WMo3S3Te5 (Pm), -0.8% biaxial strain in the (001) plane by DFT-PBEsol => theoretical smallest valence-to-conduction band gap at the same k-point 1.011 eV
BaZrTe3 (P63/mmc) by DFT-PBEsol => density of electronic states g(E) within roughly 0.2 eV on either side of the Fermi level 0.395 states/eV per atom
ZnIn2 (I4/mcm), uniaxially strained by +0.8% along [001] by PET-MAD-S 1.6 (machine-learned potential) => ΔE vs. the undeformed cell 0.096 meV per atom, uniaxial stress (tension positive) 0.176 GPa
AuTe2I (Pmma) by DFT-r2SCAN (remark: doubtful) => density of electronic states g(E) within roughly 0.2 eV on either side of the Fermi level 0.100 states/eV per atom
LaAg2Al3 (P6/mmm) by DFT-r2SCAN => V/N 19.8 Å³ per atom
TaN (P-6m2) by PET-OMat-S (machine-learned potential) => ΔEf -1.20 eV/atom; vs measured: TaN (phase not stated): formation enthalpy = -251 kJ/mol (single crystal, 298 K)
Na2VNbO6 (Fm-3m) by SevenNet-0 (machine-learned potential) => V/N 11.8 Å³ per atom
Ni2AgCu3 (Pm) by DFT-PBEsol => lattice parameter along the a axis 4.409 Å, lattice constant b 2.589 Å, unit cell dimension c 6.257 Å, ρ 9.670 g/cm3, mean NN distance 2.486 Å, cell angle beta (conventional cell) 91.05 °